DFT results

NbMoMn3P5 in Pmma; r2SCAN+rVV10; formation energy from the elements -0.62 eV atom⁻¹
Hf$_{6}$V$_{2}$Ge in P-6m2, no. 187, treated as non-magnetic; r2SCAN meta-GGA; formation energy from the elements -0.14 eV atom⁻¹
zinc telluride (ZnTe) in R-3, no. 148; r2SCAN+rVV10; formation energy from the elements -0.25 eV atom⁻¹ [experimental value: ZnTe (zincblende, F-43m): formation enthalpy = -120.5 kJ/mol (298 K)]
SrNbVO$_{6}$ in P2$_{1}$2$_{1}$2$_{1}$, no. 19; r2SCAN meta-GGA; formation energy from the elements -2.95 eV atom⁻¹
TiMo4Ga2 in Pmm2; r2SCAN meta-GGA; formation energy from the elements -0.27 eV atom⁻¹
BaAuInO$_{4}$ in P2/c, no. 13; r2SCAN meta-GGA; formation energy from the elements -1.52 eV atom⁻¹
Pt$_{2}$CrO$_{7}$ in P6$_{3}$mc, no. 186; r2SCAN+rVV10; formation energy from the elements -0.87 eV atom⁻¹
Mg5O3 in R-3m; r2SCAN meta-GGA; formation energy from the elements -2.09 eV atom⁻¹
Cu4OI2 in I-42m; r2SCAN+rVV10; formation energy from the elements -0.30 eV atom⁻¹
BaGe$_{2}$O$_{4}$ in Pnma, no. 62; r2SCAN meta-GGA; formation energy from the elements -2.11 eV atom⁻¹
Zn$_{3}$Sb$_{2}$P$_{4}$ in P2$_{1}$, no. 4; r2SCAN+rVV10; formation energy from the elements -0.18 eV atom⁻¹
Fe$_{3}$GaAl$_{2}$ in Pmmm, no. 47; r2SCAN meta-GGA; formation energy from the elements -0.16 eV atom⁻¹
Ni3O4 in Imma; r2SCAN+U; formation energy from the elements -1.01 eV atom⁻¹
Cu$_{2}$ZnMn(AsO$_{4}$)$_{2}$ in C2/m, no. 12; r2SCAN+U; formation energy from the elements -1.41 eV atom⁻¹
CoZn in R-3m, no. 166; r2SCAN meta-GGA; formation energy from the elements 0.05 eV atom⁻¹
CoPd$_{3}$As$_{2}$ in P-62m, no. 189; r2SCAN meta-GGA; formation energy from the elements -0.28 eV atom⁻¹